First-principles data

With r²SCAN, we obtain for a single Ar atom inserted into amorphous MoN (averaged over supercells, no ZPE correction) (remark: not checked against measurements; a saddle's energy may be too low, if the glass itself settled; leaves out a cell with no converged saddle; for H in metallic glasses such barriers are mostly above the measured ones; a learned potential made the glass) an activation energy of permeability per atom relative to Ar gas of 7.82 eV.